Computed values

Within HSE06 on r2SCAN geometries, an In atom (with a share of the trapped electrons; neighbours O at 2.10, 2.11, 2.23 and 2.36 Å; nearest metal In at 2.70 Å; 1.76 Å from the defect) at an O vacancy (charge 0; the missing O was bonded to 2 In and 1 Zn; nearest metals In at 1.8 Å, In at 1.8 Å, Zn at 2.9 Å, Zn at 3.4 Å and Ga at 3.6 Å) in InGaZnO4 (amorphous) (remark: such values missed their lab check, which had only other elements; a learned potential made the glass) is found to have a nuclear quadrupole interaction constant C_Q(¹¹⁵In) of -342 MHz and a quadrupolar asymmetry parameter ηQ of 0.80.